Calculated properties

* 2D heterostructure SiH/Sb2Te3: HSE06 with r²SCAN's spin-orbit shift theoretical bandgap of Sb2Te3 0.718 eV, theoretical bandgap of SiH 2.91 eV